MnCo2AuN (space group P4/mmm) by PBEsol (remark: doubtful: two programs disagree under PBEsol; without LO-TO splitting) → ω_max(Γ) 567 cm-1
K2CdBr2Cl2 (space group C2/m), biaxially strained by -2.25% in the (001) plane, cell otherwise fixed by LDA (remark: without LO-TO splitting) → ω_max(Γ) 250 cm-1
Sn2C (space group I-4m2) by PBEsol (remark: without LO-TO splitting) → ω_max(Γ) 602 cm-1
In2Ga2AsSb3 (space group Cm), at 3 GPa by PBEsol (remark: without LO-TO splitting) → ω_max(Γ) 255 cm-1